IrTlLi₆O₆ [R3̄m, rhombohedral] by r2SCAN shifted to the HSE06 gap → refractive index for 589 nm light polarised normal to the c axis 2.16, index of refraction along c at a wavelength of 589 nm 2.93